{"compound": "MnCrRhCo", "space_group": "P4/nmm", "system": "1 + 1 superlattice", "method": "PBEsol", "volume [Å³ per atom]": 12.3}
{"compound": "Cd2Zn2TeSe2S", "space_group": "R3m", "system": "1 + 1 superlattice", "method": "LDA", "volume [Å³ per atom]": 25.2}
{"compound": "TiWAl4", "space_group": "F-43m", "method": "PBE", "volume [Å³ per atom]": 15.3}
{"compound": "TaNbSi2C4", "space_group": "P3m1", "system": "1 + 1 superlattice", "method": "PET-OMAD-S (machine-learned potential)", "volume [Å³ per atom]": 12.2}
{"compound": "SnVSe2S2", "space_group": "P3m1, No. 156", "system": "superlattice, 2/2 stacking", "method": "PBE+D3(BJ)", "volume [Å³ per atom]": 21.1}
{"compound": "ScSrSi4", "space_group": "I-4m2, No. 119", "method": "SevenNet-l3i5 (machine-learned potential)", "volume [Å³ per atom]": 20.4}
{"compound": "Ba2F2IBr", "space_group": "P4mm, No. 99", "system": "superlattice, 1/1 stacking", "method": "PBE", "volume [Å³ per atom]": 28.6}
{"compound": "Nb3Ta3Sb2", "space_group": "R32, No. 155", "system": "superlattice, 1/1 stacking", "method": "PBE", "volume [Å³ per atom]": 18.5}
{"compound": "BiAg2Ba2As", "space_group": "P-6m2, No. 187", "system": "superlattice, 1/1 stacking", "method": "PBE+rVV10L", "volume [Å³ per atom]": 30.5}
{"compound": "PdNiPt2Si2", "space_group": "P-4m2, No. 115", "system": "superlattice, 2/2 stacking", "method": "LDA", "volume [Å³ per atom]": 14.2}
{"compound": "NiCoAsP", "space_group": "P3m1, No. 156", "system": "superlattice, 1/1 stacking", "method": "r²SCAN", "volume [Å³ per atom]": 12.9}
{"compound": "GaInAsP", "space_group": "Pmm2, No. 25", "system": "superlattice, 3/3 stacking", "method": "PBEsol", "volume [Å³ per atom]": 24.3}